DFT results

- gas-phase dissociative electron attachment e⁻ + TiCl4(NMe3) → TiCl3(NMe3) + Cl⁻: ωB97M-V//ωB97X-D3(BJ) (remark: not checked against measurements) 0 K thermochemical threshold energy -0.81 eV
- bare Mo(110), MoO2Br2 adsorbed on a full inhibitor layer of bis(dimethylamino)dimethylsilane (bound by SiMe2(NMe2)2 → SiC6H17N2* + ½ H2; 2.0 per nm²), 1.54 nm² cell: r2SCAN+rVV10 (remark: not checked against measurements; it binds more strongly between the inhibitors; the adsorbed precursor is ionized, so this holds only at about one per cell) non-dissociative adsorption energy (negative if bound) -1.56 eV
- reactant complex of the gas-phase reaction Hf(CH3)2Cp2 + HOSiH2OSiH2OH → Hf(OSiH2OSiH2OH)(CH3)2Cp + CpH, singlet; second reactant: a molecular model of a pair of neighbouring silanols; surface modeled: silica: r2SCAN-D4//ωB97X-D3(BJ) (remark: not checked against measurements) enthalpy relative to the separated reactants at 298 K -27.8 kJ/mol
- the gas-phase reaction ZnH(OEt) → Zn(OEt) + H: ωB97M-V//PBE0-D3(BJ) bond dissociation energy at 298 K (as an enthalpy) 343.3 kJ/mol, Gibbs free energy change of the reaction at 298 K and 1 bar 310 kJ/mol, Gibbs free energy change of the reaction at 500 K and 1 bar 286 kJ/mol, Gibbs free energy change of the reaction at 700 K and 1 bar 262 kJ/mol
- bcc Mo(110) / 4 atomic planes of hcp Ti(0001) / fcc Cu(111) junction, listed from the bottom up, matched at 10:9:12 surface cells, strained by up to 1.9%, each crystal's close-packed rows turned from the last one's by 0° then 29°: DFT-r2SCAN (remark: this method missed its lab check; an idealized interface) work of adhesion (between the lower Mo and the Ti) 4.76 J/m², interfacial adhesion energy between the Ti and the upper Cu 3.32 J/m2
- a-In-Ga-Mg-O with an In:Ga:Mg atomic ratio of 1:1:1: DFT-r2SCAN (remark: a learned potential made the glass; not checked against measurements) fraction of Ga atoms with coordination number 4 72 %, fraction of Ga atoms with coordination number 5 23 %, fraction of Ga atoms with coordination number 6 5 %
- gaseous Ir(CO)(PH3), name: carbonyl(phosphine)iridium: binary-encounter-Bethe (BEB) theory on Hartree-Fock orbitals with an ωB97M-V threshold (remark: not checked against measurements; Hartree-Fock's electronic state may differ from DFT's) total electron-impact ionization cross section at the peak 13.8 Å², position of the maximum in the electron ionisation cross-section 72 eV
- bare Ir(111) slab, C atom (bonded to H and 2 C, and to Ir of the surface; C-C 1.50 to 1.52 Å, C-surface Ir 2.10 Å; one of 2 alike) of intact adsorbed RuCp2, coverage 0.98 per nm²: r2SCAN ΔSCF on r2SCAN+rVV10 geometries (remark: not checked against measurements; partly dissociated, with a bond stretched by over 18%; at best metastable, as a reacted form is lower) chemical shift of the carbon 1s binding energy relative to C with one H, 2 C and one Ru as neighbours in ruthenocene vapour, with the surface's pre-adsorption work function added -0.96 eV, initial-state part of the C 1s shift (relative to C bonded to H, 2 C and Ru in gaseous RuCp2, after adding the adsorbate-free surface's work function) 1.58 eV, final-state (screening) part of the C 1s shift (relative to C bonded to H, 2 C and Ru in gaseous RuCp2, after adding the adsorbate-free surface's work function) -2.54 eV
- wurtzite Al0.67Sc0.33N with Ca on 2.08% of the cation sites and Si on 2.08% of the cation sites, stress-free, one quasi-random Al30Sc16SiCaN48 cell, single domain: r2SCAN+rVV10 (remark: this method missed its lab check) d33 piezoelectric coefficient 22.7 pm/V, d31 piezoelectric coefficient -8.2 pm/V, d15 piezoelectric coefficient -2.7 pm/V, piezoelectric strain coefficient d33,f of a laterally clamped film, along c 12.17 pm/V
- Co at the Cu(111)/TaN(0001) coincidence interface with N-terminated WC-type TaN, one solute atom per 0.66 nm², matched at 4:3 surface cells, rotated by 30°, TaN strained by -0.6% and -0.6%: DFT-r2SCAN (remark: not checked against measurements; an idealized interface, with no sites tried inside the TaN; the fracture surfaces are metastable) E_seg,FS (solute, bulk Cu substitutional site to TaN fracture surface, negative if bound) -0.71 eV
- near-interfacial oxygen vacancy in the Al₂O₃/GaN(0001) system, 3.1 Å into the amorphous Al2O3 from interface 1, the Ga face, (0001), of GaN against Al2O3, at a site bonded to 3 Al: DFT-HSE06 (remark: one site in one model; not converged with the cell's size; a lower structure may be missing; this method missed its lab check) +2/0 trap level above the GaN valence band edge 2.67 eV, depth of the (+2/0) level below the GaN conduction band minimum 0.54 eV, +2/0 CTL referenced to the VBM of amorphous Al₂O₃ 3.42 eV, trap level (+2/0) below EC of a-Al₂O₃ 2.01 eV
- an isolated pair of neutral Mg and Ba atoms, lowest electronic state found, relative to the separate atoms: scalar-relativistic r2SCAN (remark: not checked against measurements) potential energy of interaction with the atoms 0.2 Å apart 11530.7 eV, potential energy of interaction with the atoms 0.25 Å apart 7121.1 eV, potential energy of interaction with the atoms 0.3 Å apart 4740.9 eV, potential energy of interaction with the atoms 0.35 Å apart 3272.5 eV, potential energy of interaction with the atoms 0.4 Å apart 2303.3 eV, potential energy of interaction with the atoms 0.45 Å apart 1667.3 eV
- (0001)-oriented β-Si₃N₄ with surface concentrations of 6.0 × 10¹⁴ NH₂/cm² and 6.0 × 10¹⁴ NH/cm², C atom (in C4H10Al; bonded to 3 H and C; one of 2 alike) of the adsorbed product of the step N-H* + AlEt3 → N-AlEt2* + C2H6, coverage 0.67 per nm²: r2SCAN+rVV10 (remark: the product may have lower forms) length of the C–H bond 1.10 Å, bonded C–C distance 1.53 Å, height above the topmost non-hydrogen atom of the adsorbate-free surface 2.0 Å
- Si₄₆N₃₂C₂₆H₂₈ model of a-SiCN:H at 21 at% H, reaction Si-H + H2O → Si-OH + H2 of one molecule with one Si-H bond, at one 1.49 Å bond picked as typical, with the attacked Si bonded to 1 H, 1 N and 2 C, and the leaving H to 1 Si: PBE0-D3(BJ) on r2SCAN+rVV10 geometries (remark: barely checked against measurements; the glass is a bond-switching model; other bonds change too; this glass's gap and easiest reactions may be those of defects; probably about 0.2 eV too low, to judge by coupled cluster on molecules) activation energy relative to the molecule's lowest-energy state next to the bond 1.84 eV
- cubic In₃AlAs₄ (space group P4̄3m, cubic), C interstitial defect (Cᵢ), an ordered alloy: DFT-HSE06 (remark: a lower state may be missing; spin-orbit coupling matters here, and is left out; this method missed its lab check) trap level Et − Ev (1+/0) 0.78 eV, trap depth Ec − Et (1+/0) 0.26 eV
- polar orthorhombic (Pca21) Hf0.5Zr0.5O2 with Ce on 6.25% of the cation sites, (111) film at +3% biaxial strain, one quasi-random Hf15Zr15Ce2O64 cell, uniform polarization reversal with the polar and spacer layers swapping roles: r2SCAN+rVV10 V‡ per cation site 36.63 Å³, theoretical Eg (at the transition state) 2.43 eV